Task: estimate the DFT-PBEsol result for Cs2RbCdF6 [C2/m].
Answer: average Rb-site bond length (6 nearest neighbors) 2.638 Å